First-principles data

At the HSE06 + one-dimensional multiphonon theory level, a Nb$_{\mathrm{Hf}}$ center in monoclinic HfO$_2$ [P2$_1$/c] (net spin 1 μB at charge 0 and 2 μB at charge -1) (remark: such values missed their lab check badly, and real capture can be far faster) shows a σ$_n$ (direct multiphonon, 300 K, q = 0) of 1.5e-15 cm², a σ$_n$ (direct multiphonon, 150 K, q = 0) of 2e-15 cm², a σ$_n$ (direct multiphonon, 450 K, q = 0) of 1.3e-15 cm², an electron trapping coefficient at 300 K via direct multiphonon emission, trap charge state 0 prior to capture of 1.4e-08 cm³/s and an apparent activation energy for thermally activated electron capture, from σ$_n$(T) near 300 K, capture at charge 0 of -0.01 eV.